When amorphous In-Hf oxide (In:Hf = 5:1) is calculated with DFT-r2SCAN (remark: a learned potential made the glass; not checked against measurements), the share of linked metal-oxygen polyhedra that share a corner is 65 %, the share of linked metal-oxygen polyhedra that share an edge is 33 % and the share of linked metal-oxygen polyhedra that share a face is 2 %. When a-InGaO_x (In:Ga = 1:5) is calculated with DFT-r2SCAN (remark: a learned potential made the glass), the share of linked metal-oxygen polyhedra that share a corner is 84 %, the share of linked metal-oxygen polyhedra that share an edge is 16 % and the share of linked metal-oxygen polyhedra that share a face is 0 %. We ran DFT-r2SCAN on amorphous In-Ga-Zn oxide (In:Ga:Zn = 1:1:4) (remark: a learned potential made the glass) and found that its share of linked metal-oxygen polyhedra that share a corner is 86 %, its share of linked metal-oxygen polyhedra that share an edge is 14 % and its share of linked metal-oxygen polyhedra that share a face is 0 %. When amorphous In2O3 is calculated with DFT-r2SCAN (remark: a learned potential made the glass), the share of linked metal-oxygen polyhedra that share a corner is 68 %, the share of linked metal-oxygen polyhedra that share an edge is 31 % and the share of linked metal-oxygen polyhedra that share a face is 1 %. We ran DFT-r2SCAN on amorphous InGaZnO4 (cooled at 270 K/ps) (remark: a learned potential made the glass) and found that its share of linked metal-oxygen polyhedra that share a corner is 80 %, its share of linked metal-oxygen polyhedra that share an edge is 20 % and its share of linked metal-oxygen polyhedra that share a face is 0 %. We ran DFT-r2SCAN on a-GaZnO_x (Ga:Zn = 5:1) (remark: a learned potential made the glass) and found that its share of linked metal-oxygen polyhedra that share a corner is 88 %, its share of linked metal-oxygen polyhedra that share an edge is 12 % and its share of linked metal-oxygen polyhedra that share a face is 0 %. When amorphous In-W-Zn oxide (In:W:Zn = 3:1:2) is calculated with DFT-r2SCAN (remark: a learned potential made the glass; not checked against measurements), the share of linked metal-oxygen polyhedra that share a corner is 77 %, the share of linked metal-oxygen polyhedra that share an edge is 23 % and the share of linked metal-oxygen polyhedra that share a face is 0 %. When a-GaZnO_x (Ga:Zn = 2:1) is calculated with DFT-r2SCAN (remark: a learned potential made the glass), the share of linked metal-oxygen polyhedra that share a corner is 91 %, the share of linked metal-oxygen polyhedra that share an edge is 9 % and the share of linked metal-oxygen polyhedra that share a face is 0 %.